Calculated properties

Q: What does DFT-PBEsol give for a (100)-oriented surface of PtPd3 (space group I4/mmm) (3.9-Å-thick slab)?
A: The calculated bandgap is 0.0 eV.

Task: estimate the rMS-RPBEl result for In substituting for Co in Co2ZrSi2 (space group I4/mmm) (1 in 10).
Answer: DOS near E_F (about ±0.4 eV) 0.554 states/eV per atom

Task: estimate the DFT-PBEsol result for a (110)-oriented surface of Fe5Pt2Pd2Ni (space group P4mm) (7.5-Å-thick slab).
Answer: average nearest-neighbor distance ⟨d_NN⟩ 2.521 Å, geometric slab thickness excluding atomic radii 5.747 Å and shortest interatomic contact 2.355 Å

Task: estimate the GAM result for RuPb2 (space group P4/mmm).
Answer: DOS near E_F (about ±0.4 eV) 1.095 states/eV per atom

Task: estimate the DFT-r2SCAN result for a (10-10)-oriented surface of MnPtF6 (space group R-3) (6.0-Å-thick slab) (remark: not the ground state).
Answer: electron affinity (EA) 8.0 eV

Q: What does DFT (LDA) give for a neutral silver monovacancy (site 2 of 6) in Ag11CuSn3Sb (space group Pmm2) (32-atom host supercell, chemical potentials taken from the elemental phases) (remark: doubtful: it includes the strain energy of another functional's geometry)?
A: The energy of formation is 0.5 eV.

Q: What does DFT-HSE06 give for Pd3Cu2 (space group C2/m)?
A: The calculated bandgap is 0.0 eV.

Q: What does PET-OMat-S (machine-learned potential) give for Sc7Co2S2 (space group Imm2)?
A: The K_0 is 82 GPa.

Task: estimate the DFT-HSE06 result for a neutral aluminum-on-titanium antisite (next to 2 Al and 10 Ti) in Ti7Al (space group Fm-3m) (32-atom host supercell).
Answer: DOS near E_F (about ±0.4 eV) 0.962 states/eV per atom

Q: What does OFR2 give for a magnesium substitutional on cobalt in B2 CoSi (on 1 of 16 sublattice sites)?
A: The DOS near E_F (about ±0.4 eV) is 0.601 states/eV per atom, the spin polarization near the Fermi level is -46.54 %, the net μ_spin per cell is 8.802 μB and the maximum local spin moment is 0.677 μB.

Task: estimate the DFT-r2SCAN result for Y6AsSe5 (space group C2/m).
Answer: DOS near E_F (about ±0.4 eV) 0.437 states/eV per atom

Task: estimate the r2SCAN+D3(BJ) result for an arsenic substitutional on sulfur (site 2 of 4) in wurtz-kesterite Ag2ZnSiS4 (on 1 of 16 sublattice sites).
Answer: net μ_spin per cell 1 μB and maximum local spin moment 0.270 μB

Q: What does DFT (LDA) give for a (100)-oriented surface of Rb2NbO3F (space group I4mm) (10.0-Å-thick slab)?
A: The electron affinity (EA) is 3.2 eV.

Task: estimate the PBEsol+D3(BJ) result for a neutral indium monovacancy in CuHg2InSe4 (space group Cm) (32-atom host supercell, chemical potentials taken from the elemental phases) (remark: doubtful: it includes the strain energy of another functional's geometry).
Answer: energy of formation 3.0 eV

Task: estimate the EAM (force field) result for Fe6Co5Ni (space group P-3m1).
Answer: mean atomic volume 11 Å^3/atom

Q: What does DFT-HSE06 give for a (11-20)-oriented surface of BiGaO3 (space group R-3) (5.2-Å-thick slab)?
A: The surface energy is 0.3 J m⁻².

Task: estimate the DFT-r2SCAN result for a neutral interstitial lithium atom in AgTlSnF6 (space group P312) (27-atom host supercell).
Answer: maximum host-atom displacement Δr_max 2.799 Å

Q: What does DFT-HSE06 give for FeCoZn (space group I4mm)?
A: The DOS near E_F (about ±0.2 eV) is 0.223 states/eV per atom, the spin polarization near the Fermi level is -6.98 % and the maximum local spin moment is 3.357 μB.

Task: estimate the PET-MAD-S 1.6 (machine-learned potential) result for Fr2NaAlCl6 (space group Fm-3m) (remark: without LO-TO splitting).
Answer: ω_max(Γ) 309 cm^-1

Q: What does r2SCAN+rVV10 give for a (100)-oriented surface of Li2AgAsS4 (space group I-42m) (8.3-Å-thick slab)?
A: The surface energy is 0.7 J m⁻².

Task: estimate the DFT-HSE06 result for Lu3In3Te2Se4 (space group P1).
Answer: ρ_calc 6.499 g/cm3, average nearest-neighbor distance ⟨d_NN⟩ 2.907 Å, a-axis length 7.137 Å, b-axis lattice constant 7.157 Å, lattice parameter c 8.758 Å and average distance from Se to its 3 nearest neighbors 2.811 Å

Q: What does r2SCAN+rVV10 give for Mg5Zr2Ta2 (space group Immm) (remark: doubtful: it includes the strain energy of another functional's geometry)?
A: The formation enthalpy is 0.1 eV/atom.

Q: What does DFT-HSE06 give for Ag2Al (space group P4/nmm) (remark: doubtful)?
A: The DOS near E_F (about ±0.2 eV) is 0.345 states/eV per atom.

Q: What does DFT-HSE06 give for Y2Sc4AlIn3N10 (space group C2)?
A: The calculated bandgap is 2.3 eV.

Task: estimate the DFT-r2SCAN result for a (11-20)-oriented surface of KBrF6 (space group R-3m) (7.7-Å-thick slab).
Answer: calculated bandgap 4.1 eV

Q: What does DFT-r2SCAN give for In substituting for Si in La2Ni2GeSi (space group P4mm) (1 in 4)?
A: The a-axis length is 4.267 Å, the lattice parameter c is 6.942 Å, the avg. dopant–NN distance (4 neighbors) is 2.677 Å and the relative change in mean atomic volume is 2.551 %.

Task: estimate the DFT-r2SCAN result for a gallium substitutional on mercury in Cd5HgSeTe5 (space group P3m1) (on 1 of 4 sublattice sites).
Answer: substitution energy E_sub 0.2 eV

Q: What does DFT-r2SCAN give for a (100)-oriented surface of CuFeSb (space group P4/nmm) (7.7-Å-thick slab)?
A: The surface energy is 1.1 J m⁻².

Task: estimate the PET-MAD-S 1.6 (machine-learned potential) result for Y2ScN3 (space group P-3m1).
Answer: K_0 156 GPa

Q: What does DFT-r2SCAN give for the (311) surface of BaB6 (space group Pm-3m) (6.4 Å film)?
A: The surface energy is 2.3 J m⁻².

Q: What does DFT-PBEsol give for Pt2PdB (space group Cmcm)?
A: The K_0 is 244 GPa.

Q: What does DFT-r2SCAN give for a rhodium substitutional on iridium in SrIr2O6 (space group P-31m) (on 1 of 6 sublattice sites) (remark: doubtful: two programs disagree under PBEsol)?
A: The net μ_spin per cell is 4.119 μB.